{"formula": "Cs3Ti12N16 (cesium titanium nitride)", "sg": "R-3m", "xc": "DFT-r2SCAN", "modulus of rigidity (G) [GPa]": 53, "modulus of elasticity [GPa]": 141}
{"formula": "La4Au2Bi", "sg": "I-42d", "xc": "r2SCAN+rVV10", "modulus of rigidity (G) [GPa]": 13, "modulus of elasticity [GPa]": 36}
{"formula": "RbHf2TaN4", "sg": "P-6m2", "xc": "r2SCAN+rVV10", "modulus of rigidity (G) [GPa]": 110, "modulus of elasticity [GPa]": 275}
{"formula": "Ni4Ga3Sn2 intermetallic", "sg": "I4/mmm", "xc": "DFT-PBEsol", "modulus of rigidity (G) [GPa]": 25, "modulus of elasticity [GPa]": 68}
{"formula": "VNiRh", "sg": "Imm2", "xc": "DFT-r2SCAN", "modulus of rigidity (G) [GPa]": 77, "modulus of elasticity [GPa]": 209}
{"formula": "CsRb2 intermetallic", "sg": "Fd-3m", "xc": "DFT-r2SCAN", "modulus of rigidity (G) [GPa]": 1, "modulus of elasticity [GPa]": 3}
{"formula": "RhCu3H (rhodium copper hydride)", "sg": "C2/m", "xc": "DFT-r2SCAN", "modulus of rigidity (G) [GPa]": 60, "modulus of elasticity [GPa]": 162}
{"formula": "La3 O7", "sg": "C2/m", "xc": "DFT-r2SCAN", "modulus of rigidity (G) [GPa]": 19, "modulus of elasticity [GPa]": 50}
{"formula": "Al2SbAsO8", "sg": "P2", "xc": "r2SCAN+rVV10", "modulus of rigidity (G) [GPa]": 141, "modulus of elasticity [GPa]": 352}
{"formula": "Ni3Ga2Al", "sg": "P-6m2", "xc": "DFT-r2SCAN", "modulus of rigidity (G) [GPa]": 85, "modulus of elasticity [GPa]": 213}
{"formula": "Na26Li2Mg24RhBi25", "sg": "P4", "xc": "r2SCAN+rVV10", "modulus of rigidity (G) [GPa]": 16, "modulus of elasticity [GPa]": 40}
{"formula": "LuMg2Ni intermetallic", "sg": "Cmcm", "xc": "DFT-r2SCAN", "modulus of rigidity (G) [GPa]": 29, "modulus of elasticity [GPa]": 75}
{"formula": "NiIrSi4", "sg": "I41/amd", "xc": "DFT-r2SCAN", "modulus of rigidity (G) [GPa]": 60, "modulus of elasticity [GPa]": 162}
{"formula": "Al1 Mg2 O6 Sb1", "sg": "R3", "xc": "DFT-r2SCAN", "modulus of rigidity (G) [GPa]": 100, "modulus of elasticity [GPa]": 252}
{"formula": "Ca5 F1 O12 P3", "sg": "P63/m", "measured": "shear modulus 46.4 GPa (apatite, powder, natural mineral, isotropic compact, extrapolated from high pressure to full density, ultrasonic wave propagation), Young's modulus 120 GPa (single crystal)", "xc": "DFT-r2SCAN", "modulus of rigidity (G) [GPa]": 45, "modulus of elasticity [GPa]": 116}
{"formula": "La3InO6 (lanthanum indium oxide)", "sg": "R-3", "xc": "DFT-r2SCAN", "modulus of rigidity (G) [GPa]": 40, "modulus of elasticity [GPa]": 109}
{"formula": "Ag1 O3 Sb1", "sg": "Pmma", "xc": "DFT-r2SCAN", "modulus of rigidity (G) [GPa]": 43, "modulus of elasticity [GPa]": 118}
{"formula": "KFeO2", "sg": "C2/c", "xc": "r2SCAN+U", "modulus of rigidity (G) [GPa]": 14, "modulus of elasticity [GPa]": 36}
{"formula": "Li1 N3 Si2", "sg": "Cmc21", "xc": "DFT (LDA)", "modulus of rigidity (G) [GPa]": 124, "modulus of elasticity [GPa]": 298}
{"formula": "BaHf4N6", "sg": "Cmmm", "xc": "DFT-r2SCAN", "modulus of rigidity (G) [GPa]": 60, "modulus of elasticity [GPa]": 160}
{"formula": "SrV2O6 (strontium vanadium oxide)", "sg": "Pbcn", "xc": "DFT-r2SCAN", "modulus of rigidity (G) [GPa]": 47, "modulus of elasticity [GPa]": 123}
{"formula": "beta-Sn", "measured": "shear modulus 20.4 GPa (tetragonal, polycrystal), Young's modulus 54.3 GPa (polycrystal, 291 K, cast, static or longitudinal vibrations)", "xc": "r2SCAN+rVV10", "modulus of rigidity (G) [GPa]": 26, "modulus of elasticity [GPa]": 69}
{"formula": "Ca2Mg7NiTe9 (calcium magnesium nickel telluride)", "sg": "R3m", "xc": "r2SCAN+rVV10", "modulus of rigidity (G) [GPa]": 29, "modulus of elasticity [GPa]": 72}
{"formula": "VFeB6", "sg": "Pmmn", "xc": "DFT-r2SCAN", "modulus of rigidity (G) [GPa]": 202, "modulus of elasticity [GPa]": 487}